compound; system; functional; remark; shortest axis of the pseudocubic unit cell [Å]; intermediate pseudocubic lattice parameter [Å]; longest pseudocubic axis [Å]
HfO2, tetragonal, S.G. P42/nmc, 6.25% of cation sites occupied by Ce; -1% biaxial strain relative to the polar phase's (001) plane, lowest-energy orientation for this phase, one Hf30Ce2O64 SQS cell; r2SCAN; not checked against measurements; 5.007; 5.107; 5.216
Hf0.5Zr0.5O2 + 6.25 at.% Sc (cation basis), orthorhombic Pbca, antipolar, with 1.56% of O sites empty to balance the dopant charge; +2% biaxial strain relative to the polar phase's (001) plane, lowest-energy orientation for this phase, one Hf15Zr15Sc2O63 SQS cell; PBEsol; not checked against measurements; 4.933; 5.135; 5.338
tetragonal (P42/nmc) Hf0.5Zr0.5O2 with Al on 6.25% of the cation sites, Si on 3.12% of the cation sites and compensating vacancies on 1.56% of the O sites; stress-free, one quasi-random Zr15Hf14Al2SiO63 cell; r2SCAN; "not checked against measurements; the tetragonal cell is distorted, and is tetragonal only on average"; 5.050; 5.072; 5.218
o-HfO2 (Pca2₁, polar); coherent with the (101) plane of the polar phase at -1% biaxial strain, in its own most stable orientation; LDA; not checked against measurements; 4.928; 4.992; 5.182
monoclinic Hf0.5Zr0.5O2 (P21/c) with Al on 6.25% of its metal sites, 1.56% of its O sites vacant as charge compensation and an extra 1.56% vacant without it; fully relaxed, single Hf15Zr15Al2O62 SQS; r2SCAN; not checked against measurements; 5.122; 5.163; 5.303
o-ZrO2 (Pca2₁, polar); coherent with the (001) plane of the polar phase at +3% biaxial strain, in its own most stable orientation; r2SCAN+rVV10; not checked against measurements; 4.970; 5.213; 5.429
Hf0.5Zr0.5O2 + 9.38 at.% Zn (cation basis), orthorhombic Pbca, antipolar, with 4.69% of O sites empty to balance the dopant charge; fully relaxed, single Zr15Hf14Zn3O61 SQS; r2SCAN+rVV10; not checked against measurements; 5.040; 5.105; 5.173
antipolar orthorhombic (Pbca) ZrO2 with Y on 12.5% of the cation sites and compensating vacancies on 3.12% of the O sites, with the dopants filling adjacent cation planes in turn, normal to the polar phase's c axis; Zr28Y4O62 periodic cell, no epitaxial constraint, relaxed lattice; PBEsol; -; 5.076; 5.130; 5.231
P42/nmc tetragonal Hf0.5Zr0.5O2, Pb on 3.12% of cation sites, compensating O vacancies on 1.56% of O sites; fully relaxed, single Zr16Hf15PbO63 SQS; PBEsol; "not checked against measurements; the tetragonal cell has distorted in this method"; 5.080; 5.091; 5.189
non-polar orthorhombic HfO2 (space group Pbcn) doped with 3.12 cat.% Ti; fully relaxed, single Hf31TiO64 SQS; PBEsol; not checked against measurements; 4.895; 5.189; 5.708
ZrO2 + 18.8 at.% Sm (cation basis), orthorhombic Pbca, antipolar, with 4.69% of O sites empty to balance the dopant charge; fully relaxed, single Zr26Sm6O61 SQS; r2SCAN+rVV10; "not checked against measurements; a more distorted form of the stress-free antipolar phase is lower"; 5.133; 5.166; 5.290
antipolar orthorhombic (Pbca) Hf0.25Zr0.75O2 with Ce on 6.25% of the cation sites; stress-free, one quasi-random Zr23Hf7Ce2O64 cell; r2SCAN; -; 5.066; 5.116; 5.278
Mg-doped Pbcn HfO2 (3.12 cat.% Mg) with compensating O vacancies on 1.56% of O sites; -3% biaxial strain relative to the polar phase's (001) plane, lowest-energy orientation for this phase, one Hf31MgO63 SQS cell; LDA; not checked against measurements; 4.826; 5.019; 5.720
monoclinic (P21/c) HfO2 with Ta on 6.25% of the cation sites and N on 3.12% of the anion sites; stress-free, one quasi-random Hf30Ta2O62N2 cell; r2SCAN; not checked against measurements; 5.106; 5.169; 5.297
P42/nmc tetragonal Hf0.5Zr0.5O2, Zn on 3.12% of cation sites, compensating O vacancies on 1.56% of O sites; 0% biaxial strain relative to the polar phase's (001) plane, lowest-energy orientation for this phase, one Zr16Hf15ZnO63 SQS cell; PBEsol; not checked against measurements; 5.033; 5.062; 5.236
Hf0.5Zr0.5O2, tetragonal, S.G. P42/nmc, 6.25% of cation sites occupied by Si; -2% biaxial strain relative to the polar phase's (111) plane, lowest-energy orientation for this phase, one Hf15Zr15Si2O64 SQS cell; PBEsol; "not checked against measurements; the tetragonal cell is distorted, and is tetragonal only on average"; 5.045; 5.084; 5.208
HfO2, tetragonal, S.G. P42/nmc, 6.25% of cation sites occupied by Sn; 0% biaxial strain relative to the polar phase's (111) plane, lowest-energy orientation for this phase, one Hf30Sn2O64 SQS cell; r2SCAN+rVV10; "not checked against measurements; the tetragonal cell is distorted, and is tetragonal only on average"; 5.058; 5.065; 5.210
P42/nmc tetragonal Hf0.5Zr0.5O2, Y on 12.5% of cation sites, compensating O vacancies on 3.12% of O sites; -2% biaxial strain relative to the polar phase's (111) plane, lowest-energy orientation for this phase, one Hf14Zr14Y4O62 SQS cell; r2SCAN+rVV10; not checked against measurements; 5.084; 5.115; 5.128
monoclinic (P21/c) HfO2 with Sn on 6.25% of the cation sites and uncompensated vacancies on 3.12% of the O sites; stress-free, one quasi-random Hf30Sn2O62 cell; r2SCAN; not checked against measurements; 5.093; 5.175; 5.303
polar orthorhombic (Pca21) Hf0.5Zr0.5O2 with Ca on 3.12% of the cation sites and compensating vacancies on 1.56% of the O sites; clamped to the polar phase's (111) plane at +3% biaxial strain, in its own lowest orientation, one quasi-random Zr16Hf15CaO63 cell; r2SCAN; not checked against measurements; 5.123; 5.141; 5.336
P42/nmc tetragonal ZrO2, Tm on 12.5% of cation sites, compensating O vacancies on 3.12% of O sites; fully relaxed, single Zr28Tm4O62 SQS; LDA; not checked against measurements; 5.057; 5.066; 5.079
ZrO2, tetragonal, S.G. P42/nmc, 6.25% of cation sites occupied by Ce; -2% biaxial strain relative to the polar phase's (111) plane, lowest-energy orientation for this phase, one Zr30Ce2O64 SQS cell; r2SCAN; "not checked against measurements; the tetragonal cell has distorted in this method"; 5.170; 5.176; 5.306
HfO2 + 3.12 at.% Ba (cation basis), orthorhombic Pbca, antipolar, with 1.56% of O sites empty to balance the dopant charge; fully relaxed, single Hf31BaO63 SQS; r2SCAN; not checked against measurements; 5.012; 5.096; 5.256
(La, Sc)-codoped Hf0.5Zr0.5O2 in the antipolar Pbca structure (3.12% and 3.12% cation substitution, respectively, with compensating vacancies at 1.56% of O sites); fully relaxed, single Hf15Zr15LaScO63 SQS; LDA; not checked against measurements; 4.974; 5.040; 5.202